Simulation summary

rhombohedral CoCu3 (space group R-3m, no. 166), -3% equibiaxial strain in (11-20); WC; calculated band gap 0.00 eV